Computed values

Compound	Symmetry	Theory	Remark	top zone-centre optical mode [1/cm]
Cs2CuI6In	Fm-3m, cubic	DFT-PBE	without LO-TO splitting	111